rock salt Al0.67Sc0.33N with C on 4.17% of the anion sites and O on 4.17% of the anion sites, stress-free, one quasi-random Al32Sc16C2N44O2 cell by r2SCAN+rVV10 (remark: this method missed its lab check) => energy relative to the wurtzite phase 118.1 meV per formula unit
layered hexagonal (held flat) AlN with Zn on 12.5% of the cation sites and Ge on 12.5% of the cation sites, stress-free, one quasi-random Al36Zn6Ge6N48 cell by DFT-PBEsol (remark: not checked against measurements) => energy relative to the wurtzite phase 263.6 meV per formula unit
layered hexagonal (held flat) AlN with Be on 8.33% of the cation sites and Ti on 8.33% of the cation sites, stress-free, one quasi-random Al40Be4Ti4N48 cell by DFT (LDA) (remark: not checked against measurements) => energy relative to the wurtzite phase 122.6 meV per formula unit
Zn/Ge co-doped rocksalt GaN with 12.5% Zn and 12.5% Ge on the cation sites, stress-free, one quasi-random Ga36Zn6Ge6N48 cell by DFT-PBEsol (remark: the same calculation in r2SCAN+rVV10 missed its lab check) => energy relative to the wurtzite phase 777.7 meV per formula unit